According to CCSD(T)//ωB97X-D3(BJ), Br-atom loss on electron ionization of gaseous IrClBr (products: IrCl⁺ + Br + 2 e⁻) (remark: not checked against measurements; includes a large, rough spin-orbit shift) has a thermochemical threshold at 0 K of 12.48 eV.

At the r²SCAN-D4//ωB97X-D3(BJ) level, the gas-phase DEA reaction WH2Cl2 + e⁻ → WHCl2⁻ + H (remark: not checked against measurements) shows a thermochemical threshold at 0 K of 1.22 eV.

At the ωB97M-V//ωB97X-D3(BJ) level, the gas-phase dissociative ionization e⁻ + ZrF4(SMe2) → ZrF3(SMe2) + F⁺ + 2 e⁻ (remark: not checked against measurements) shows a thermochemical threshold at 0 K of 24.17 eV.

According to PBE0-D3(BJ)//ωB97X-D3(BJ), the gas-phase ion-pair formation e⁻ + GeH2Et → GeH2⁻ + C2H5⁺ + e⁻ (remark: not checked against measurements) has a thermochemical threshold at 0 K of 9.05 eV.

According to CCSD(T)//ωB97X-D3(BJ), the gas-phase ion-pair formation e⁻ + SnFBr2 → SnBr2⁺ + F⁻ + e⁻ (remark: not checked against measurements) has a thermochemical threshold at 0 K of 9.16 eV.

At the ωB97M-V//ωB97X-D3(BJ) level, the gas-phase dissociative electron attachment e⁻ + InF3(PMe3) → InF2(PMe3) + F⁻ (remark: not checked against measurements) shows a thermochemical threshold at 0 K of 1.51 eV.

According to CCSD(T)//ωB97X-D3(BJ), the process e⁻ + Ir(CO)2 → Ir(CO)⁻ + CO (DEA, gas phase) (remark: not checked against measurements; includes a large, rough spin-orbit shift) has a thermochemical threshold at 0 K of 0.48 eV.

At the ωB97M-V//ωB97X-D3(BJ) level, the gas-phase dissociative electron attachment e⁻ + HfClBr3 → HfBr3⁻ + Cl (remark: not checked against measurements) shows a thermochemical threshold at 0 K of 3.82 eV.

According to CCSD(T)//ωB97X-D3(BJ), the gas-phase ion-pair dissociation e⁻ + ReO2Cl → ReO2⁺ + Cl⁻ + e⁻ (remark: not checked against measurements; some of this molecule's thresholds have a large triples correction; a ground state's spin is unsure) has a thermochemical threshold at 0 K of 10.43 eV.

According to B2GP-PLYP-D3(BJ)//ωB97X-D3(BJ), the gas-phase DEA reaction H3PO3 + e⁻ → HOPHO2⁻ + H (parent molecule: phosphonic acid) (remark: not checked against measurements) has a thermochemical threshold at 0 K of 0.60 eV.

At the r²SCAN-D4//ωB97X-D3(BJ) level, the gas-phase dissociative ionization e⁻ + HNO → NO + H⁺ + 2 e⁻ (remark: not checked against measurements) shows a thermochemical threshold at 0 K of 15.49 eV.

At the r²SCAN-D4//ωB97X-D3(BJ) level, the gas-phase DEA reaction SeO2F + e⁻ → SeO2⁻ + F (remark: not checked against measurements) shows a thermochemical threshold at 0 K of 0.13 eV.